{"formula": "strontium–thallium neutral-atom pair in isolation", "case": "lowest electronic state found, relative to the separate atoms", "xc": "scalar-relativistic ωB97M-V", "remark": "not checked against measurements", "interaction energy ΔE_int at 0.8 Å [eV]": 704.0, "interaction energy ΔE_int at 0.9 Å [eV]": 434.7, "interaction energy ΔE_int at 1 Å [eV]": 275.3}
{"formula": "palladium–cadmium neutral-atom pair in isolation", "case": "lowest electronic state found, relative to the separate atoms", "xc": "scalar-relativistic r2SCAN", "remark": "not checked against measurements", "interaction energy ΔE_int at 2.4 Å [eV]": -1.178}
{"formula": "nitrogen–niobium neutral-atom pair in isolation", "case": "lowest electronic state found, relative to the separate atoms", "xc": "scalar-relativistic LDA", "remark": "not checked against measurements", "interaction energy ΔE_int at 1 Å [eV]": 30.30, "interaction energy ΔE_int at 1.1 Å [eV]": 13.59, "interaction energy ΔE_int at 1.2 Å [eV]": 3.676, "interaction energy ΔE_int at 1.3 Å [eV]": -2.166, "interaction energy ΔE_int at 1.4 Å [eV]": -5.499, "interaction energy ΔE_int at 1.5 Å [eV]": -7.218}
{"formula": "an isolated pair of neutral C and Cu atoms", "case": "lowest electronic state found, relative to the separate atoms", "xc": "scalar-relativistic r2SCAN", "remark": "not checked against measurements", "interaction energy ΔE_int at 1.5 Å [eV]": -1.983}